DFT results

r2SCAN+rVV10 run on F-43m ZrCoBi(110) on F-43m GaSb(110) finished: work of separation = 2.16 J/m², shortest distance across = 2.51 Å, interface dipole = -0.29 eV
r2SCAN+rVV10 run on cubic Ta (110)/rhombohedral B (101̄1) interface (remark: this method failed a lab check: work of separation) finished: work of separation = 4.72 J/m²